{"compound": "Zr6O11", "space_group": "Pmm2", "system": "Nb substituting for Zr (site 3 of 6), 16.7% Nb", "method": "DFT (LDA)", "net spin magnetisation per cell [Bohr magnetons]": 0.942, "maximum site-projected spin moment [Bohr magnetons]": 0.712}
{"compound": "In1 N3 Sc2", "space_group": "P4/mmm", "system": "V_In[0] defect, 48-atom cell", "method": "DFT-r2SCAN", "remark": "doubtful", "net spin magnetisation per cell [Bohr magnetons]": 0.165, "maximum site-projected spin moment [Bohr magnetons]": 0.040}
{"compound": "At1 La1 Ni1 O6", "space_group": "P312", "system": "H_i[0] defect, 27-atom cell", "method": "DFT-PBEsol", "net spin magnetisation per cell [Bohr magnetons]": 0.992, "maximum site-projected spin moment [Bohr magnetons]": 0.356}
{"compound": "Au1 Cl2 I1 Rb4", "space_group": "P2/m", "system": "V_Au[0] defect, 32-atom cell", "method": "DFT-r2SCAN", "net spin magnetisation per cell [Bohr magnetons]": 1, "maximum site-projected spin moment [Bohr magnetons]": 0.017}